When FeCu7Lu24O48 in P-1, No. 2 is calculated with r2SCAN, the volume is 12.2 Å³ per atom.
We ran r2SCAN+rVV10 on the (100) surface of titanium tritelluride (TiTe3) in P21/m, No. 11 and found that its work function is 4.62 eV.
When the (001) surface of AlMgH5 in C2221, No. 20 is calculated with r2SCAN, the semilocal electron affinity is 2.61 eV and the semilocal ionisation energy is 6.53 eV.
When Ag4P2S7 in C2/c, No. 15 is calculated with HSE06, the calculated band gap is 2.91 eV.
We ran r2SCAN on BeHgSi2N4 in I-4, No. 82 and found that its density is 6.50 g/cm³, its energy above competing phases is 391 meV/atom and its cohesive energy is 4.78 eV/atom.
When ordered Mg0.25Cd0.75Se in P-43m, No. 215 is calculated with the study of doping limits (r2SCAN+rVV10, against HSE06's band edges), the n-type doping limit below the conduction-band bottom is -0.63 eV, the p-type doping limit above the valence-band top is 0.08 eV and the higher doping limit is 0.08 eV.
We ran r2SCAN on Al3ZrSc12 in P4/mmm, No. 123 and found that its largest atomic moment is 0.52 μB, its magnetisation is 0.07 T and its size of the spin polarisation at Fermi level is 10 %.
We ran r2SCAN+rVV10 on the (021) surface of SnCdSbP in Cc, No. 9 and found that its surface energy is 0.57 J/m².
We ran r2SCAN on the (201) surface of ordered Ta0.25Nb0.75C in Cmmm, No. 65 and found that its adsorption energy of whole H2O in r2SCAN is -0.61 eV.
We ran r2SCAN on ZnBa3Ge2 in Pnma, No. 62 and found that its magnetic moment is 0.00 μB per atom.
We ran r2SCAN on the (010) surface of Ga8O18B4 in Cm, No. 8 and found that its surface energy is 1.30 J/m².
We ran r2SCAN+rVV10 on AlSb2Te2Cl4 in P-1, No. 2 and found that its magnetic moment is 0.00 μB per atom.
When trirutile-type lithium hexafluorogermanate is calculated with HSE06, the calculated least direct gap is 8.86 eV and the calculated band gap with spin-orbit coupling is 8.86 eV.
We ran r2SCAN+rVV10 on AlW2Si3 in P3112, No. 151 and found that its shear modulus is 165 GPa and its Young's modulus is 399 GPa.
We ran r2SCAN on Ag3La2Ca3SbF18 in P3, No. 143 and found that its formation energy is -3.35 eV per atom.
When Ga2GeSe in I-42d is calculated with G0W0@r2SCAN (with r2SCAN's spin-orbit coupling added), the calculated least direct gap by G0W0 with spin-orbit coupling is 1.15 eV and the calculated excess of the least direct gap over the band gap by G0W0 with spin-orbit coupling is 0.00 eV.